Computed values

DFT-r2SCAN run on Mg2Ni3Ge (magnesium nickel germanide) (R-3m, rhombohedral) finished: states at the Fermi level per eV per atom of its element (Ni 3d) = 0.47, states at the Fermi level per eV per atom of its element (Ge 4s) = 0.015, states at the Fermi level per eV per atom of its element (Ge 4p) = 0.34
DFT-r2SCAN run on SrAgScSe3 (strontium silver scandium selenide) (P2_1/m, monoclinic) finished: formation energy = -1.64 eV per atom
r2SCAN+rVV10 run on C12H19NO6 (P2_1, monoclinic) finished: electrons per atom (filled shells, N 2p) = 3.7, band centre from the valence band top (filled shells, N 2p) = -4.18 eV
DFT-r2SCAN run on Na3Li2PuO6 (sodium lithium plutonium oxide) (C2/m, monoclinic) finished: hole mass (at 13° from [10−1]) = 1.9 m_e, hole mass (at 10° from [101]) = 6.2 m_e, hole mass (along b) = 8.2 m_e